Simulation summary

HSE06 run on nitrogen(III) fluoride (NF3) (Fd-3, #203) finished: calculated direct gap Eg^dir = 9.04 eV
HSE06 run on LaNdZr2O7 (Imma, #74) (remark: 4f levels left out) finished: calculated direct gap Eg^dir = 5.38 eV
HSE06 run on LuNbO3 (Ima2, #46) finished: calculated direct gap Eg^dir = 2.24 eV, calculated band gap including spin-orbit coupling = 2.20 eV
HSE06 run on Pd3Ga2O9 (C2/m, #12) finished: calculated direct gap Eg^dir = 3.22 eV